Formula	Case	Theory	Remark	Charge state stable for all Fermi levels in the Si band gap [e]
a Si dangling bond (backed by two Si and one O) with added F near the interface of SiO2 on Si(001)	1.3 Å into the Si from interface 1	HISS	one site in one model; shallow levels aren't counted; a lower structure may be missing	0.00
vacant O site near the junction of HfSiO4 with the (001) surface of Si	5.7 Å into the amorphous HfSiO4 from interface 2, the lower (001) face of Si against HfSiO4, at a site bonded to 2 Si	TASK	one site in one model; shallow levels aren't counted	0.00